beta-Si3N4 (0001) surface bearing 6.0 NH2 and 6.0 NH per nm², etch step (*N)Si(OH)3 + HF(g) → *NH + SiF(OH)3(g) (HF breaking the last Si-N back bond; once the site has reacted with 2 H2O), 1.50 nm² cell by ωB97M-V//r2SCAN+rVV10 (remark: r2SCAN+rVV10 missed its lab check on barriers; a higher saddle may lie on the way; a lower path may exist) → activation energy E_a, referenced to the adsorbed state 1.22 eV, energy of the TS referenced to the separated reactants 0.46 eV, reverse activation energy from the adsorbed products 2.13 eV
mono-F-terminated Si(111), one F per top-layer Si, etch step (*Si)3Si• + CHF3(g) → (*Si)3SiF + CHF2(g) (the dangling bond taking F from CHF3), 1.15 nm² cell by RPBE//r2SCAN+rVV10 (remark: r2SCAN+rVV10 missed its lab check on barriers; semilocal DFT tends to lower or remove radicals' barriers) → activation energy E_a, referenced to the adsorbed state 0.82 eV, energy of the TS referenced to the separated reactants 0.93 eV, backward barrier from an intermediate 0.94 eV, maximum energy climb along the path through desorption, from any state to a later one 0.93 eV
amorphous SiO2 with 4.1 × 10¹⁴ Si-CH3 groups/cm², etch step (*O)3Si(CH3) + HF(g) → (*O)2SiF(CH3) + *OH (HF breaking the Si-O back bond), at the Si that starts bonded to O at 1.62, O at 1.64, O at 1.67 and C at 1.85 Å, whose 1.62 Å bond breaks, 1.45 nm² cell by RPBE//r2SCAN+rVV10 (remark: r2SCAN+rVV10 missed its lab check on barriers; may include the release of crowding strain; one patch of a glass that a learned potential made; one site of one small amorphous model) → forward barrier from the adsorbed state 1.23 eV, ΔE‡ measured from the separated reactants 1.05 eV, reverse barrier 1.08 eV
amorphous Si2N2O functionalized with NH2 at 1.7/nm², OH at 3.4/nm² and NH at 3.4/nm², reaction N-H* + PH3 → N-PH2* + H2, 1.18 nm² cell by ωB97M-V//r2SCAN+rVV10 (remark: r2SCAN+rVV10 missed its lab check on barriers; its edge-sharing tetrahedra may be unusually reactive; one patch of a glass that a learned potential made; the slab has a lower form) → activation energy E_a referenced to the adsorbed state 2.54 eV, transition-state energy referenced to the reactants at infinite separation 2.17 eV
otherwise clean Si(001)-2×1 with one Ge atom occupying the closest equivalent top site that is not bonded to the site, reaction GeH3* → GeH2* + H* (decomposition of an adsorbed fragment; the group's H moves to a surface Si atom that is three or more bonds from its site, and its Ge atom bonds to a surface Ge atom that is two bonds from its site) at the two atoms of one dimer (Si-GeH3 and Si-H), 2.36 nm² cell by HSE06-D3(BJ)//r2SCAN+rVV10 (remark: r2SCAN+rVV10 missed its lab check on barriers; a bare dimer is flat rather than buckled in some state; a lower path may exist; a spin crossing wasn't calculated; a structure isn't fully relaxed) → ΔE‡ 0.79 eV, reverse barrier 1.24 eV
4H-polytype SiC(000-1) otherwise covered by H, reaction SiH4(g) → SiH3* + H* (dissociative adsorption) at two neighbouring top atoms (bare C and bare C), 0.98 nm² cell by r2SCAN+rVV10 (remark: this method missed its lab check on barriers; a spin crossing wasn't calculated; its electronic state is in doubt) → E_a (relative to the adsorbed state) 0.27 eV, apparent barrier referenced to separated reactants 0.01 eV, reverse barrier 4.33 eV, overall barrier height, largest energy difference between any state and a later, higher one 0.27 eV
bare a-HfO2, etch step CHF3(g) → CF2 (near the surface, with no covalent bond to it) + F (on 1 Hf) + H (on 1 O) (CHF3 breaking its C-F bond), 1.19 nm² cell by HSE06-D3(BJ)//r2SCAN+rVV10 (remark: not checked against measurements; one patch of a glass that a learned potential made) → activation energy E_a, referenced to the adsorbed state 0.64 eV, energy of the TS referenced to the separated reactants -0.12 eV, reverse barrier 0.35 eV
a-Al2O3 with a surface OH coverage of 7.2 per nm², reaction O-H* + MoCp2H2 → O-MoH(C5H5)2* + H2 (MoCp2H2 = bis(cyclopentadienyl)dihydridomolybdenum), 1.11 nm² cell by optB88-vdW//r2SCAN+rVV10 (remark: r2SCAN+rVV10 missed its lab check on barriers; one patch of a glass that a learned potential made; the slab has a lower form) → activation energy E_a referenced to the adsorbed state 2.41 eV, transition-state energy referenced to the reactants at infinite separation 1.15 eV